DFT results

cubic CsSrBr3 (Pm-3m) by HSE06 hybrid DFT => calculated band gap 5.44 eV